First-principles data

- PtS2SeSn (space group C2/m), ε_biax = -0.75% in the (010) plane: HISS calculated minimum direct energy gap 2.334 eV